clean W(110), reaction HfCp(OMe)3 → Hf(C5H5)(OMe)2* + OMe* (HfCp(OMe)3 = (cyclopentadienyl)trimethoxohafnium), 1.13 nm² cell by r2SCAN+rVV10 => Hf–O separation at the saddle point for the bond that breaks 3.33 Å, lower limit of the transition-state imaginary frequency 125 cm-1